1. Ag₅La (F4̄3m, no. 216), neutral missing Ag atom (6-fold site), 24-atom cell: OFR2 density of states within about 0.4 eV of the Fermi level 0.506 states/eV per atom
2. La4Cs4Se3STe4 (R3m): PET-OMAD-S (machine-learned potential) formation energy -1.54 eV per atom